DFT results

We ran r2SCAN on silicon mononitride (SiN) (Cmc2_1) and found that its DOS effective mass of electrons mde is 1.10 m0, its minimum directional electron effective mass is 0.52 m0, its heaviest principal electron mass is 1.15 m0, its energy separation to the next conduction band at the CBM is 2.56 eV, its hole DOS mass is 0.82 m0 and its lowest hole effective mass in any crystal direction is 0.30 m0.
When LiAsTe2 (R-3m) is calculated with r2SCAN, the DOS effective mass of electrons mde is 0.93 m0, the minimum directional electron effective mass is 0.17 m0, the heaviest principal electron mass is 0.46 m0, the energy separation to the next conduction band at the CBM is 1.01 eV, the hole DOS mass is 1.86 m0 and the lowest hole effective mass in any crystal direction is 0.27 m0.
We ran r2SCAN on MgO6Sn2Sr (R3) and found that its DOS effective mass of electrons mde is 0.33 m0, its minimum directional electron effective mass is 0.31 m0, its heaviest principal electron mass is 0.39 m0, its energy separation to the next conduction band at the CBM is 3.66 eV, its hole DOS mass is 14.67 m0 and its lowest hole effective mass in any crystal direction is 3.76 m0.
We ran r²SCAN+rVV10 on Ge7Si5 (P31m) and found that its DOS effective mass of electrons mde is 0.41 m0, its minimum directional electron effective mass is 0.23 m0, its heaviest principal electron mass is 0.29 m0, its energy separation to the next conduction band at the CBM is 0.32 eV, its hole DOS mass is 0.56 m0 and its lowest hole effective mass in any crystal direction is 0.30 m0.
When MgS (P63/mmc) is calculated with r²SCAN+rVV10, the DOS effective mass of electrons mde is 0.37 m0, the minimum directional electron effective mass is 0.31 m0, the heaviest principal electron mass is 0.37 m0, the energy separation to the next conduction band at the CBM is 0.03 eV, the hole DOS mass is 0.65 m0 and the lowest hole effective mass in any crystal direction is 0.33 m0.
When NbSeBr (C2/m) is calculated with r²SCAN+D4, the DOS effective mass of electrons mde is 3.15 m0, the smallest vertical gap to the next band up among states near the conduction band edge is 0.40 eV, the minimum directional electron effective mass is 0.52 m0, the heaviest principal electron mass is 13.42 m0, the energy separation to the next conduction band at the CBM is 0.67 eV and the hole DOS mass is 3.16 m0.
When Ba2O6PoTh (R-3) is calculated with r2SCAN, the DOS effective mass of electrons mde is 2.49 m0, the minimum directional electron effective mass is 0.76 m0, the heaviest principal electron mass is 1.28 m0, the energy separation to the next conduction band at the CBM is 0.33 eV, the hole DOS mass is 1.31 m0 and the lowest hole effective mass in any crystal direction is 0.63 m0.
When CdNaSb (Pnma) is calculated with r²SCAN+rVV10, the DOS effective mass of electrons mde is 0.30 m0, the minimum directional electron effective mass is 0.10 m0, the heaviest principal electron mass is 2.94 m0, the energy separation to the next conduction band at the CBM is 0.15 eV, the hole DOS mass is 0.81 m0 and the lowest hole effective mass in any crystal direction is 0.29 m0.
When Cu2I3Tl (Cmcm) is calculated with r²SCAN+rVV10, the DOS effective mass of electrons mde is 0.49 m0, the minimum directional electron effective mass is 0.26 m0, the heaviest principal electron mass is 0.34 m0, the energy separation to the next conduction band at the CBM is 0.72 eV, the hole DOS mass is 1.26 m0 and the lowest hole effective mass in any crystal direction is 0.51 m0.
We ran r²SCAN+D4 on AgBrHgS (Pmma) and found that its DOS effective mass of electrons mde is 0.34 m0, its smallest vertical gap to the next band up among states near the conduction band edge is 0.92 eV, its minimum directional electron effective mass is 0.27 m0, its heaviest principal electron mass is 0.45 m0, its energy separation to the next conduction band at the CBM is 0.98 eV and its hole DOS mass is 4.09 m0.
We ran r2SCAN on tribarium tungstate (Ba3WO6) (Fm-3m) and found that its DOS effective mass of electrons mde is 1.71 m0, its minimum directional electron effective mass is 0.71 m0, its heaviest principal electron mass is 0.71 m0, its energy separation to the next conduction band at the CBM is 1.41 eV, its hole DOS mass is 12.90 m0 and its lowest hole effective mass in any crystal direction is 3.53 m0.
We ran r²SCAN+rVV10 on ScTeCl (C2/m) and found that its DOS effective mass of electrons mde is 4.19 m0, its minimum directional electron effective mass is 0.79 m0, its heaviest principal electron mass is 10.27 m0, its energy separation to the next conduction band at the CBM is 0.12 eV, its hole DOS mass is 2.06 m0 and its lowest hole effective mass in any crystal direction is 0.26 m0.
When Cs2O3Sn2 (Pmmn) is calculated with r²SCAN+rVV10, the DOS effective mass of electrons mde is 0.63 m0, the minimum directional electron effective mass is 0.35 m0, the heaviest principal electron mass is 0.69 m0, the energy separation to the next conduction band at the CBM is 0.01 eV, the hole DOS mass is 0.32 m0 and the lowest hole effective mass in any crystal direction is 0.32 m0.
When ZrNBr (Pmmn) is calculated with r²SCAN+rVV10, the DOS effective mass of electrons mde is 1.42 m0, the minimum directional electron effective mass is 0.34 m0, the energy separation to the next conduction band at the CBM is 1.42 eV, the hole DOS mass is 1.30 m0, the lowest hole effective mass in any crystal direction is 0.41 m0 and the hole effective mass in the heaviest direction is 11.03 m0.
We ran r2SCAN on alpha-NaFeO2-type HfN2Sr and found that its DOS effective mass of electrons mde is 0.77 m0, its minimum directional electron effective mass is 0.28 m0, its heaviest principal electron mass is 0.30 m0, its energy separation to the next conduction band at the CBM is 4.79 eV, its hole DOS mass is 0.94 m0 and its lowest hole effective mass in any crystal direction is 0.42 m0.
We ran r²SCAN+rVV10 on GeMg5Sb2 (R-3m) and found that its DOS effective mass of electrons mde is 0.48 m0, its minimum directional electron effective mass is 0.19 m0, its heaviest principal electron mass is 0.21 m0, its energy separation to the next conduction band at the CBM is 0.35 eV, its hole DOS mass is 0.50 m0 and its lowest hole effective mass in any crystal direction is 0.12 m0.
We ran r²SCAN+rVV10 on FeRbSSe (Immm) and found that its DOS effective mass of electrons mde is 8.26 m0, its minimum directional electron effective mass is 3.17 m0, its heaviest principal electron mass is 37.33 m0, its energy separation to the next conduction band at the CBM is 0.13 eV, its hole DOS mass is 2.00 m0 and its lowest hole effective mass in any crystal direction is 0.47 m0.
We ran r²SCAN+rVV10 on K5Te3 (I4/m) and found that its DOS effective mass of electrons mde is 3.02 m0, its minimum directional electron effective mass is 0.08 m0, its energy separation to the next conduction band at the CBM is 3.68 eV, its hole DOS mass is 3.84 m0, its lowest hole effective mass in any crystal direction is 2.78 m0 and its hole effective mass in the heaviest direction is 5.86 m0.
When ClGa6P5S (Pmn2_1) is calculated with r²SCAN+D4, the DOS effective mass of electrons mde is 1.85 m0, the smallest vertical gap to the next band up among states near the conduction band edge is 0.00 eV, the minimum directional electron effective mass is 0.39 m0, the heaviest principal electron mass is 41.23 m0, the energy separation to the next conduction band at the CBM is 0.02 eV and the hole DOS mass is 0.56 m0.
When Hg3Se2Cl2 (P-4m2) is calculated with r²SCAN+rVV10, the DOS effective mass of electrons mde is 0.05 m0, the minimum directional electron effective mass is 0.05 m0, the heaviest principal electron mass is 0.09 m0, the energy separation to the next conduction band at the CBM is 2.69 eV, the hole DOS mass is 2.74 m0 and the lowest hole effective mass in any crystal direction is 0.62 m0.
We ran r2SCAN on BiF4Rb (Cmc2_1) and found that its DOS effective mass of electrons mde is 5.41 m0, its minimum directional electron effective mass is 0.31 m0, its energy separation to the next conduction band at the CBM is 0.14 eV, its hole DOS mass is 3.32 m0, its lowest hole effective mass in any crystal direction is 0.69 m0 and its energy separation to the next band at the valence band maximum is 0.77 eV.
When 3R-zirconium dichloride (R3m) is calculated with r2SCAN, the DOS effective mass of electrons mde is 2.70 m0, the minimum directional electron effective mass is 0.81 m0, the heaviest principal electron mass is 0.92 m0, the energy separation to the next conduction band at the CBM is 1.09 eV, the hole DOS mass is 3.33 m0 and the lowest hole effective mass in any crystal direction is 0.47 m0.
When Hf2Li10MoN8 (P2_1/m) is calculated with r2SCAN, the DOS effective mass of electrons mde is 3.54 m0, the minimum directional electron effective mass is 0.67 m0, the heaviest principal electron mass is 7.67 m0, the energy separation to the next conduction band at the CBM is 0.10 eV, the hole DOS mass is 1.72 m0 and the lowest hole effective mass in any crystal direction is 0.40 m0.
We ran r²SCAN+rVV10 on CuK2Sb (Cmcm) and found that its DOS effective mass of electrons mde is 0.51 m0, its minimum directional electron effective mass is 0.23 m0, its heaviest principal electron mass is 0.85 m0, its energy separation to the next conduction band at the CBM is 0.42 eV, its hole DOS mass is 1.72 m0 and its lowest hole effective mass in any crystal direction is 1.60 m0.